rev-vdW-DF2 run on atomic O adsorbed on θ-TaN(0001), with a full layer of NH in the places of the next N, θ = 1.12 nm⁻² (remark: an idealized termination; a bond of the surface opens) finished: shortest bond from adsorbate O to surface Ta = 1.74 Å